DFT results

compound  space group  method  calculated 1L band gap [eV]
trigonal H$_2$Mg$_4$NiO$_6$  P-3m1, no. 164  hybrid DFT (HSE06)  3.07